Calculated properties

Pd2AuIn [#123] / rev-vdW-DF2 / formation energy: -0.43 eV/atom
rocksalt cesium fluoride [#225], (001) plane strained biaxially by +2.25% / PET-MAD-S 1.6 (machine-learned potential) / E_strained − E_unstrained: 4.379 meV per atom / half-trace of the in-plane stress tensor (compression negative): 1.066 GPa
Rb2AuCl [#63], +2.4% [010] uniaxial strain, lateral dimensions fixed / PET-OMAD-S (machine-learned potential) / softest optical mode frequency at q = 0 (negative if unstable): 20.76 cm⁻¹
Nb3Ni2 [#139] / HSE06 / bulk modulus B_0: 196 GPa